Compound & Symmetry & System & Method & Remark & Net spin moment of the cell [μB] & Largest spin moment on one atom [μB] \\
\hline
monoclinic arsenic triselenide & - & Sb on the Se site (site 2 of 3), 1-in-24 replacement & rVV10 & - & 1 & 0.286 \\
Ga$_8$P$_3$As$_5$ & Cm & neutral P vacancy (site 1 of 3), 32-site supercell & DFT (PBEsol) & doubtful & 0.325 & 0.039 \\
Na3ScF6 & P21/c & Cd substituting for Sc, 1 in 4 & DFT (PBEsol) & - & 1 & 0.200 \\
Sn$_2$S$_3$Se & P3m1 & Bi on the Se site (site 2 of 2), Bi doping level: 25% & r2SCAN+D3(BJ) & doubtful & 0.247 & 0.078 \\